Simulation summary

When gaseous Ta(SH)⁺ (quartet, cation of: (sulfanyl)tantalum) is calculated with ωB97X-D3(BJ), the Ta–S distance is 2.252 angstrom.